Calculated properties

PBEsol run on vacancy-compensated Lu-doped Pca2₁ ZrO2, Lu on 6.25% of cation sites and vacancies on 1.56% of O sites, (001) film at -2% biaxial strain, one quasi-random Zr30Lu2O63 cell, lowest unconstrained path found for polarization reversal in 32 formula units (remark: not checked against measurements) finished: ferroelectric switching energy barrier = 23.6 meV per formula unit
LDA run on zinc- and molybdenum-codoped wurtzite GaN, with 25% and 8.33% of cation sites occupied, respectively, stress-free, one quasi-random Ga32Zn12Mo4N48 cell, uniform polarization reversal through the layered hexagonal structure (remark: not checked against measurements; an electronic state is unsure; a structure has almost no gap, so the k-mesh may be too coarse; a structure wasn't relaxed in its final electronic state) finished: ferroelectric switching energy barrier = 319.6 meV per formula unit, total energy change on polarization reversal with the dopant configuration frozen = 15.0 meV per formula unit
PBEsol run on polar Pca2₁ Hf0.5Zr0.5O2 with cation-site fractions of 12.5% Sc and 6.25% Mo, stress-free, one quasi-random Hf13Zr13Sc4Mo2O64 cell, uniform polarization reversal with the polar and spacer layers swapping roles (remark: not checked against measurements; another path to the same state is lower) finished: ferroelectric switching energy barrier = 62.1 meV per formula unit
HSE06 on r2SCAN+rVV10 geometries run on HfO2 (Pca2₁) doped with Sn at 6.25% of the cation sublattice, (111) film at +2% biaxial strain, one quasi-random Hf30Sn2O64 cell, uniform polarization reversal with oxygen crossing the cation planes, through Pbcm (remark: not checked against measurements) finished: ferroelectric switching energy barrier = 218.7 meV per formula unit
PBEsol run on wurtzite AlN with In on 16.7% of the cation sites and La on 16.7% of the cation sites, stress-free, one quasi-random Al32In8La8N48 cell, lowest unconstrained path found for polarization reversal in 48 formula units (remark: not checked against measurements) finished: ferroelectric switching energy barrier = 46.4 meV per formula unit
r²SCAN run on vacancy-compensated Gd-doped Pca2₁ HfO2, Gd on 12.5% of cation sites and vacancies on 3.12% of O sites, (111) film at 0% biaxial strain, one quasi-random Hf28Gd4O62 cell, lowest unconstrained path found for polarization reversal in 32 formula units (remark: not checked against measurements) finished: ferroelectric switching energy barrier = 41.3 meV per formula unit
r2SCAN+rVV10 run on vacancy-compensated Lu-doped Pca2₁ HfO2, Lu on 6.25% of cation sites and vacancies on 1.56% of O sites, (111) film at +2% biaxial strain, one quasi-random Hf30Lu2O63 cell, uniform polarization reversal with the polar and spacer layers swapping roles (remark: not checked against measurements; another path to the same state is lower) finished: ferroelectric switching energy barrier = 75.9 meV per formula unit
LDA run on wurtzite ZnO with aluminum substituted on 8.33% of cation sites and a compensating cation-vacancy concentration of 4.17% of cation sites, stress-free, one quasi-random Zn42Al4O48 cell, lowest unconstrained path found for polarization reversal in 48 formula units (remark: not checked against measurements) finished: ferroelectric switching energy barrier = 49.1 meV per formula unit
r²SCAN run on zinc- and titanium-codoped wurtzite AlN, with 16.7% and 16.7% of cation sites occupied, respectively, (0001) film at +3% biaxial strain, one quasi-random Al32Zn8Ti8N48 cell, lowest unconstrained path found for polarization reversal in 48 formula units (remark: not checked against measurements) finished: ferroelectric switching energy barrier = 65.0 meV per formula unit
PBEsol run on polar orthorhombic (Pca21) HfO2 with Al on 3.12% of the cation sites and H on 1.56% of the anion sites, stress-free, one quasi-random Hf31AlO63H cell, uniform polarization reversal through the tetragonal structure (remark: not checked against measurements; the tetragonal structure is distorted) finished: ferroelectric switching energy barrier = 74.8 meV per formula unit, total energy change on polarization reversal with the dopant configuration frozen = 14.6 meV per formula unit, c-axis spontaneous polarization, half the polarization change on switching = 52.4 μC/cm²
LDA run on calcium- and tin-codoped wurtzite AlN, with 4.17% and 4.17% of cation sites occupied, respectively, stress-free, one quasi-random Al44Ca2Sn2N48 cell, lowest unconstrained path found for polarization reversal in 48 formula units (remark: not checked against measurements) finished: ferroelectric switching energy barrier = 86.4 meV per formula unit
r²SCAN run on polar orthorhombic HfO2 (space group Pca2_1) with 3.12% of the cations replaced by La and 1.56% of the anions replaced by H, stress-free, one quasi-random Hf31LaO63H cell, uniform polarization reversal through the tetragonal structure (remark: not checked against measurements) finished: ferroelectric switching energy barrier = 85.0 meV per formula unit, total energy change on polarization reversal with the dopant configuration frozen = 12.7 meV per formula unit, c-axis spontaneous polarization, half the polarization change on switching = 49.6 μC/cm²
HSE06 on r2SCAN+rVV10 geometries run on polar orthorhombic (Pca21) Hf0.5Zr0.5O2 with La on 6.25% of the cation sites, Gd on 6.25% of the cation sites and compensating vacancies on 3.12% of the O sites, stress-free, one quasi-random Hf14Zr14La2Gd2O62 cell, lowest unconstrained path found for polarization reversal in 32 formula units (remark: not checked against measurements) finished: ferroelectric switching energy barrier = 82.4 meV per formula unit
r2SCAN+rVV10 run on vacancy-compensated Ba-doped Pca2₁ Hf0.5Zr0.5O2, Ba on 3.12% of cation sites and vacancies on 1.56% of O sites, (001) film at -1% biaxial strain, one quasi-random Zr16Hf15BaO63 cell, uniform polarization reversal through the tetragonal structure (remark: not checked against measurements) finished: ferroelectric switching energy barrier = 66.9 meV per formula unit, total energy change on polarization reversal with the dopant configuration frozen = 55.4 meV per formula unit, c-axis spontaneous polarization, half the polarization change on switching = 49.6 μC/cm²
PBEsol run on polar orthorhombic (Pca21) ZrO2 with uncompensated vacancies on 3.12% of the O sites, (001) film at -2% biaxial strain, Zr32O62 cell, uniform polarization reversal through the tetragonal structure (remark: not checked against measurements) finished: ferroelectric switching energy barrier = 42.7 meV per formula unit, total energy change on polarization reversal with the dopant configuration frozen = 0.2 meV per formula unit, c-axis spontaneous polarization, half the polarization change on switching = 62.5 μC/cm²
r2SCAN+rVV10 run on vacancy-compensated Pr-doped Pca2₁ ZrO2, Pr on 6.25% of cation sites and vacancies on 1.56% of O sites, stress-free, one quasi-random Zr30Pr2O63 cell, uniform polarization reversal with the polar and spacer layers swapping roles (remark: not checked against measurements) finished: ferroelectric switching energy barrier = 35.3 meV per formula unit, total energy change on polarization reversal with the dopant configuration frozen = 23.7 meV per formula unit, c-axis spontaneous polarization, half the polarization change on switching = 46.1 μC/cm²
PBEsol run on vacancy-compensated Ga-doped Pca2₁ ZrO2, Ga on 6.25% of cation sites and vacancies on 1.56% of O sites, (001) film at -2% biaxial strain, one quasi-random Zr30Ga2O63 cell, uniform polarization reversal through the tetragonal structure (remark: not checked against measurements) finished: ferroelectric switching energy barrier = 43.4 meV per formula unit, total energy change on polarization reversal with the dopant configuration frozen = 37.9 meV per formula unit, c-axis spontaneous polarization, half the polarization change on switching = 51.9 μC/cm²
PBEsol run on vacancy-compensated Lu-doped Pca2₁ Hf0.5Zr0.5O2, Lu on 6.25% of cation sites and vacancies on 1.56% of O sites, (001) film at 0% biaxial strain, one quasi-random Hf15Zr15Lu2O63 cell, uniform polarization reversal through the tetragonal structure (remark: not checked against measurements) finished: ferroelectric switching energy barrier = 46.4 meV per formula unit, total energy change on polarization reversal with the dopant configuration frozen = 10.2 meV per formula unit, c-axis spontaneous polarization, half the polarization change on switching = 50.0 μC/cm²
r²SCAN run on zinc- and silicon-codoped wurtzite AlN, with 16.7% and 16.7% of cation sites occupied, respectively, (0001) film at +1% biaxial strain, one quasi-random Al32Zn8Si8N48 cell, uniform polarization reversal through the layered hexagonal structure (remark: not checked against measurements) finished: ferroelectric switching energy barrier = 449.5 meV per formula unit, total energy change on polarization reversal with the dopant configuration frozen = 0.0 meV per formula unit, c-axis spontaneous polarization, half the polarization change on switching = 133.5 μC/cm²
r2SCAN+rVV10 run on wurtzite AlN with Zn on 8.33% of the cation sites and Zr on 8.33% of the cation sites, (0001) film at 0% biaxial strain, one quasi-random Al40Zn4Zr4N48 cell, lowest unconstrained path found for polarization reversal in 48 formula units (remark: not checked against measurements) finished: ferroelectric switching energy barrier = 87.2 meV per formula unit
PBEsol run on wurtzite AlN with Zn on 16.7% of the cation sites and Zr on 16.7% of the cation sites, (0001) film at -1% biaxial strain, one quasi-random Al32Zn8Zr8N48 cell, lowest unconstrained path found for polarization reversal in 48 formula units (remark: not checked against measurements) finished: ferroelectric switching energy barrier = 74.0 meV per formula unit
r2SCAN+rVV10 run on polar Pca2₁ Hf0.5Zr0.5O2 with cation-site fractions of 6.25% La and 6.25% Ta, (001) film at +2% biaxial strain, one quasi-random Hf14Zr14La2Ta2O64 cell, uniform polarization reversal with oxygen crossing the cation planes, through Pbcm (remark: not checked against measurements) finished: ferroelectric switching energy barrier = 151.9 meV per formula unit, total energy change on polarization reversal with the dopant configuration frozen = 0.6 meV per formula unit, c-axis spontaneous polarization, half the polarization change on switching = 72.3 μC/cm²
r2SCAN+rVV10 run on magnesium- and hafnium-codoped wurtzite AlN, with 8.33% and 8.33% of cation sites occupied, respectively, (0001) film at -2% biaxial strain, one quasi-random Al40Mg4Hf4N48 cell, lowest unconstrained path found for polarization reversal in 48 formula units (remark: not checked against measurements) finished: ferroelectric switching energy barrier = 94.0 meV per formula unit
HSE06 on r2SCAN+rVV10 geometries run on ferroelectric orthorhombic (Pca2_1) HfO2 with 3.12% uncompensated oxygen vacancies (per O site), (111) film at +2% biaxial strain, Hf32O62 cell, uniform polarization reversal through the tetragonal structure (remark: not checked against measurements; the tetragonal structure is distorted) finished: ferroelectric switching energy barrier = 65.5 meV per formula unit